- Ga2PdY (Cmcm, No. 63): r2SCAN+D3(BJ) atomic volume 18 A^3/atom